At the DFT (r2SCAN) level, a neutral vacant sulfur site (VS) (site 2 of 3) in Na5InS4 (sodium indium sulfide) (space group P2_1/m) (40-atom simulation cell) shows a calculated largest energy gap near the Fermi level of 1.998 eV and a calculated HOMO-LUMO energy gap ΔEHL of 1.998 eV.